Computed values

Within DFT (PBEsol), the band of the torsion of OH2 bonded to La (mixed with the torsion of OH bonded to Si; one mode per cell) at the reacting site before the step La-O-H* + HfCl4 → La-O-HfCl3* + HCl (earlier: LaCp3 binds at O-H and loses Cp as CpH, then H2O replaces the grafted group's Cp with OH, releasing CpH (twice)) on α-cristobalite SiO2(101) with 4.9 single silanols per nm² (1.6 nm² cell) (remark: not checked against measurements; other bonds also changed, which the equation doesn't show; less sure, as it couples to atoms that were held; rough, from few k-points) is found to have an infrared intensity (per cell, summed over both in-plane directions) of 7.9 km/mol.